* Ni3PdGeSi3 [Pm]: DFT (PBEsol) V/N 12.8 A^3/atom
* SnSiO4 [P-421m], (100) surface, 9.1 Å film: PBE+D3(BJ) calculated band gap 1.87 eV
* wurtzite CdSe [P63mc], (11-20) surface, 8.6 Å film: WC calculated smallest valence-to-conduction band gap at the same k-point 1.527 eV; vs experimental value: bulk CdSe (P63mc): band gap 1.74 eV (300 K)
* Pt4SSe7 [Pm], Fe_Pt (site 3 of 3), 1 in 8: r2SCAN+rVV10 cell parameter a 5.059 Å, unit-cell parameter b 7.403 Å, lattice parameter c 6.400 Å, mean dopant-site bond length (CN = 6) 2.379 Å, relative change in mean atomic volume -5.369 %
* B1 zirconium(III) nitride, neutral N_i, 32-atom cell: AM05 N(E) within ~0.4 eV of E_F 0.330 states/eV per atom
* Ga2TeSe [R-3m], (11-20) surface, 7.9 Å film: PBE+D3(BJ) (remark: doubtful) N(E) within ~0.2 eV of E_F 0.452 states/eV per atom
* HfNbCN [P3m1]: PW91 (remark: doubtful: it includes the strain energy of another functional's geometry) E_form -1.21 eV per atom
* elemental iron, (001)-oriented film, about 9 Å thick, with Cu for the outermost Fe: LDA (VWN) magnetization M 1.49 μ_B/atom
* InAlO3 [P6_3/mmc], neutral In_Al, 30-atom cell, from the pure elements: PBEsol+D3(BJ) (remark: doubtful: it includes the strain energy of another functional's geometry) defect formation enthalpy ΔH_f 3.96 eV
* SnGeO4 [Pmn21], (100) surface, 7.7 Å film: PBEsol+D3(BJ) (remark: doubtful: it includes the strain energy of another functional's geometry) surface energy 2.21 J/m^2
* sodium potassium niobate [R3]: RPBE calculated band gap 2.45 eV
* ZnCd3O4 [Pm-3m]: DFT (PBEsol) Debye temperature from elastic wave velocities 369.1 K
* GeBi2Te4, S_Te (next to 3 Bi) in a sheet, 1 in 16: DFT (PBE) (remark: doubtful) ionisation energy 4.75 eV
* alpha-cristobalite silicon(IV) oxide, (001) surface, 5.3 Å film: PBE+D3(BJ) (remark: doubtful: it includes the strain energy of another functional's geometry) surface energy 2.01 J/m^2; vs experimental value: SiO2 (phase not stated): mean surface energy 0.2577 J/m² (powder, filler surface in air, sum of dispersion and polar components, gravimetric wetting measurement)
* L10 PdPt, (101) surface, 9.1 Å film: DFT (PBE) surface energy 1.42 J/m^2
* HfWO4 [Cmmm], (010) surface, 14.0 Å film: CHGNet 0.3.0 (machine-learned potential) surface energy 0.66 J/m^2
* GeSb2SeTe3 [R3m], sheet, 1 layer: DFT-LDA calculated band gap 0.24 eV
* AuInTe2 [R3m], (11-20) surface, 4.6 Å film: DFT (PBE) nearest-neighbor distance averaged over all atoms 2.707 Å, slab thickness between the outermost nuclei 3.370 Å, minimum distance between any two atoms 2.638 Å
* Co2Pd, (110)-oriented film, about 7 Å thick ({100} on the underlying cubic axes): DFT (PBEsol) magnetization M 1.32 μ_B/atom
* Sb3GaSeS3Te2, two-dimensional crystal: DFT-LDA (remark: doubtful) conduction band minimum below the vacuum level 4.80 eV
* In2SeS, As substituting for Se in a sheet, 1 in 8: WC conduction band minimum below the vacuum level 5.53 eV
* CdI2-type magnesium dibromide, two-dimensional crystal, 2 layers: PBE+D3 cleavage energy E_cl 0.27 J/m^2
* Al7BN8 [P3m1]: MACE-MPA-0 (machine-learned potential) E_form -1.32 eV per atom
* GaAl4As5 [Imm2], neutral Al_i, 30-atom cell, from the pure elements: PBE+D4 (remark: doubtful: it includes the strain energy of another functional's geometry) defect formation enthalpy ΔH_f 3.25 eV
* iridium monosilicide [P2_13], (001) surface, 7.1 Å film: DFT (r2SCAN) surface energy 1.40 J/m^2
* GaAlNP [Cm], (010) surface, 3.5 Å film: WC conduction band minimum below the vacuum level 2.79 eV
* In4AsN3 [P-43m], Sn_N, 1 in 12: DFT-LDA (remark: doubtful) total spin magnetic moment of the cell 0.003 μB, maximum spin magnetic moment on a single atom 0.000 μB
* FeB-type hafnium monosilicide, (100) surface, 13.6 Å film: DFT (PBE) electron work function 2.70 eV
* K2ClBr [R-3m], (11-20) surface, 6.8 Å film: MACE-MPA-0+D3(BJ) (machine-learned potential) surface energy 0.41 J/m^2
* tin(IV) oxide [P6_3mc], two-dimensional crystal, 2 layers: rev-vdW-DF2 (remark: doubtful) ionisation energy 8.52 eV; vs experimental value: SnO2 (P42/mnm): ionisation energy 7.9 eV
* carborundum [Imm2], neutral C_Si, under +2.25% of biaxial strain in the (110) plane, 32-atom cell, Si-rich: rVV10 (remark: doubtful: it includes the strain energy of another functional's geometry) defect formation enthalpy ΔH_f 4.28 eV
* Bi2SeTe2 [R3m], two-dimensional crystal, 1 layer: optB88-vdW (remark: doubtful) ionisation energy 6.06 eV